formula	system	theory	remark	log10 of the net rate per site in s⁻¹ at 150 °C, ignoring competing reactions	log10 of the net rate per site in s⁻¹ at 250 °C, ignoring competing reactions	log10 of the net rate per site in s⁻¹ at 350 °C, ignoring competing reactions	log10 of the net rate per site in s⁻¹ at 450 °C, ignoring competing reactions
β-Si3N4(0001) with 6.0 OH and 6.0 NH per nm²	reaction O-H* + MoOF4 → O-MoOF3* + HF, 1.50 nm² cell, gas at 10 Pa	transition-state theory on rev-vdW-DF2//r²SCAN+rVV10	this method missed its lab check on sticking probabilities; from a constrained structure, not a true saddle; includes a surface proton's move; the slab has a lower form; with estimated vibrations	-2.8	-2.3	-1.9	-1.5